* Ta-Re-Pt compound Ta₄RePt₂ [P4/nmm, #129]: DFT (r2SCAN) incompressibility 253 GPa
* lithium lanthanum arsenide Li₃La₂As₃ [P6₃/mcm, #193], (112̄1) surface: r2SCAN+rVV10 IP 3.31 eV
* Cu2SiTe3 [Cc], (001) surface: DFT (r2SCAN) (remark: may be polar) specific surface energy 0.39 J/m^2
* strontium bismuth vanadium oxide SrBi₇V₈O₃₂ [P1, #1]: hybrid DFT (HSE06) calculated band gap with SOC 1.17 eV